First-principles data

compound	space group	case	method	remark	result
AlGaP₂	P4̄m2	Cd-on-Al substitution (Cd_Al), substituted fraction x = 1/8	PBE	-	lattice constant a 3.911 Å; lattice constant c 5.531 Å; mean distance from the doped site to its 4 nearest neighbours 2.525 Å; change in volume per atom 1.270 %
YPtGa₃	I4̄m2	Al-on-Ga substitution (Al_Ga) (5-fold site), substituted fraction x = 1/15	LDA	doubtful: it includes the strain energy of another functional's geometry	substitution energy -0.07 eV
InAlCTe	R3m	neutral C vacancy (V_C), 28-atom simulation cell, with respect to the elemental phases	PBEsol	-	formation energy -0.19 eV
SnSi₅Ge₆	P3m1	neutral Ge vacancy (V_Ge) (site 1 of 6), cell size N_atoms = 36	rSCAN	doubtful: the moment doesn't fit the electron count, so bands are partly filled on this k-mesh	net spin moment of the cell 0.702 μB; largest spin moment on one atom 0.092 μB
TiAl₂	Cmmm	(100) face, 7.8 Å slab	PBEsol	-	work function 4.28 eV
V₄ON₃	Pm3̄m	-	PET-MAD-S 1.6 (machine-learned potential)	-	volume 8.7 Å³/atom
Be₂MnCo	Fm3̄m	(110) face, 7.4 Å slab	PBEsol	-	surface energy 2.87 J/m2
Bi5SbTe9	Cm	sheet, 1 layer	LDA	-	calculated smallest direct gap 1.174 eV
GaAl₂	P3̄m1	Ge-on-Ga substitution (Ge_Ga), substituted fraction x = 1/9	PBE+D3(BJ)	doubtful	density of states within about 0.4 eV of the Fermi level 0.303 states/eV per atom
tetragonal beta-bismuth trioxide	-	(001) face, 11.1 Å slab	r2SCAN+rVV10	-	electron affinity 4.70 eV
HgZn₃TeSe₃	Cm	-	Stillinger-Weber (force field)	-	volume 25.4 Å³/atom
Pd₂AuSn₂	P3m1	Al-on-Sn substitution (Al_Sn) (6-fold site), substituted fraction x = 1/12	PBE	doubtful: it includes the strain energy of another functional's geometry	substitution energy -0.71 eV
barium silicide	P6/mmm	(112̄0) face, 8.2 Å slab	PBEsol	-	surface energy 0.52 J/m2
PtSe2	Pa-3	-	PBE	-	density of states within about 0.4 eV of the Fermi level 0.593 states/eV per atom
MnFeNi2	I-4m2	(100) surface, 3.6 Å film	LDA	doubtful: it includes the strain energy of another functional's geometry	surface energy 2.51 J/m2
Ge₂TiSiN₄O₂	P1	-	LDA	doubtful: it includes the strain energy of another functional's geometry	formation energy -1.35 eV/atom